DFT results

low-cristobalite SiO<sub>2</sub>(101) with 4.9 single silanol groups per square nanometre, reaction O-H* + PO(OMe)3 → O-PO(OMe)2* + MeOH (first ligand exchange), 1.63 nm² cell by rev-vdW-DF2//r2SCAN+rVV10 (remark: r2SCAN+rVV10 missed its lab check on barriers) → activation barrier relative to the adsorbed state 1.82 eV, relative energy of the transition state (zero = separated reactants) 0.75 eV, backward barrier from the adsorbed products 1.67 eV
Si(100)-(2×1), with one F on each dimer atom, etch step (*Si)CF3 + HF(g) → *SiF + CHF3(g) (HF breaking the last C-Si back bond; once the site has reacted with 2 F2; C in place of the reacting Si atom), 1.18 nm² cell by rev-vdW-DF2//r2SCAN+rVV10 (remark: r2SCAN+rVV10 missed its lab check on barriers) → activation barrier relative to the adsorbed reactants 1.76 eV, transition state energy E<sub>TS</sub> referenced to the free reactants 1.47 eV, overall barrier height (greatest energy of any state above any preceding one, desorption steps included) 1.76 eV